r2SCAN+rVV10 run on monoclinic Cs₄ThSe₄ (space group #12) finished: distance between the nearest thorium and selenium atoms = 2.86 Å, distance between the nearest cesium and selenium atoms = 3.40 Å
r2SCAN run on monoclinic Sc₄Pd₃Au₂ (space group #12) finished: distance between the nearest scandium and palladium atoms = 2.63 Å, distance between the nearest scandium and gold atoms = 2.79 Å